Computed values

When a (11-20) slab of ordered In0.5Ga0.5Sb (≈9 Å thick, Sb → P substitution at the outermost Sb sites) is calculated with PBEsol, the mean distance to the nearest neighbour is 2.541 Å, the height between the outermost atoms is 6.780 Å and the distance from a replaced site to the nearest atom of the rest of the film is 2.311 Å.

We ran PBEsol on MgSiO3 (001) (C2/m) (t_film = 11.0 Å) and found that its mean distance to the nearest neighbour is 1.697 Å, its distance between the film's outermost nuclei is 9.973 Å and its shortest distance between two atoms is 1.589 Å.

When cubic Ag2O (111) (t_film = 11.1 Å) is calculated with PBE, the mean distance to the nearest neighbour is 2.087 Å, the distance between the film's outermost nuclei is 9.715 Å and the shortest distance between two atoms is 2.053 Å.

When the (100) surface of RuNiSi2 (P21) (13.7 Å film) is calculated with PBEsol, the mean distance to the nearest neighbour is 2.344 Å, the distance between the film's outermost nuclei is 12.59 Å and the shortest distance between two atoms is 2.294 Å.